We ran rVV10 on a sheet of MnSeTe (space group #156) (1 layer) and found that its magnetization M is 0.95 Bohr magnetons per atom.

We ran AM05 on Mn<sub>3</sub>N<sub>2</sub> (space group #167) and found that its magnetization M is 1.13 Bohr magnetons per atom.